crystal	symmetry	case	theory	remark	result	experimental value
tantalum monocarbide	-	thin (001)-oriented layer, ≈11-Å-thick layer	PBEsol	-	work function φ 3.70 eV	-
zirconium tungsten carbide (ZrWC₂)	P6̄m2, #187	(112̄0) surface, t_film = 9.3 Å	r2SCAN+SOC	-	work function φ 3.88 eV	-
FeB-type hafnium monosilicide(001) surface	Pnma, #62	t_film = 5.2 Å	PET-OMat-S (machine-learned potential)	-	E_surf 2.20 J m⁻²	-
Mg2Cu3Zn	R-3m	neutral Zn vacancy, 24-atom cell	PBE+D3(BJ)	doubtful: the average over energy may be far from the value at the Fermi level itself, and can even change the other way	density of states within about 0.4 eV of the Fermi energy 0.375 states/eV per atom	-
α-quartz silicon dioxide(0001) surface	-	t_film = 10.9 Å	PBE	-	theoretical bandgap energy 3.86 eV	bulk SiO2 (quartz, P3121): band gap 9.0 eV (approximate)
ordered InSe₀.₅S₀.₅	R3m, #160	free-standing 2D crystal, 3L	SevenNet-0+D3(BJ) (machine-learned potential)	-	cleaving energy 0.31 J m⁻²	-
silver diphosphide(001) surface	P2₁/c, #14	t_film = 7.2 Å	PBE+D3	-	E_vac − E_CBM 5.07 eV	-
yttrium oxytelluride	I4/mmm, #139	-	PBEsol	-	mh* (harmonic average over directions) 0.406 m0	-
indium gallium phosphide (InGa₂P₃)	P3m1, #156	Ge substitutional on Ga (site 1 of 2), 1 of 8 replaced	PBEsol	-	theoretical largest eigenvalue gap in the neighborhood of the Fermi level 0.340 eV; theoretical highest occupied to lowest unoccupied eigenvalue gap 0.000 eV	-
thortveitite (scandium disilicate)	-	(110) surface, t_film = 10.2 Å	LDA	-	E_vac − E_CBM 3.47 eV	-
sodium silver bromide (NaAg₄Br₅)	C2/m, #12	(100) surface, t_film = 17.9 Å	PBE	-	mean NN distance 2.791 Å; film thickness t from the outermost nuclear positions 17.47 Å; smallest interatomic separation 2.629 Å	-
ordered GaP₀.₆As₀.₄(112̄0) surface	R3m, #160	t_film = 4.0 Å	r2SCAN	-	E_vac − E_CBM 3.60 eV	-